DFT results

r2SCAN+U run on CsTiVF6 [Imma] finished: field gradient Vzz (Cs) = -1.79 ×10²¹ V/m², field gradient's asymmetry (Cs) = 0.60, quadrupole coupling size (Cs) = 0.148 MHz, highest NQR line (Cs) = 0.031 MHz, field gradient Vzz (Ti) = -6.58 ×10²¹ V/m², field gradient's asymmetry (Ti) = 0.99
r2SCAN+rVV10 run on monoclinic C₁₄H₈Cl₂N₄ [P2₁/c] finished: field gradient Vzz (Cl) = 35.4 ×10²¹ V/m², field gradient's asymmetry (Cl) = 0.13, quadrupole coupling size (Cl) = 70.0 MHz, highest NQR line (Cl) = 35.1 MHz
r2SCAN run on MgIr3In2 [P4/mmm] finished: field gradient Vzz (Mg) = 0.32 ×10²¹ V/m², field gradient's asymmetry (Mg) = 0.00, quadrupole coupling size (Mg) = 1.52 MHz, highest NQR line (Mg) = 0.457 MHz, field gradient Vzz (In) = -1.00 ×10²¹ V/m², field gradient's asymmetry (In) = 0.00
r2SCAN+rVV10 run on rhombohedral Rb₂BeGeBr₆ [R3] finished: field gradient Vzz (Be) = 0.92 ×10²¹ V/m², field gradient's asymmetry (Be) = 0.00, quadrupole coupling size (Be) = 1.18 MHz, highest NQR line (Be) = 0.591 MHz, field gradient Vzz (Ge) = -5.53 ×10²¹ V/m², field gradient's asymmetry (Ge) = 0.00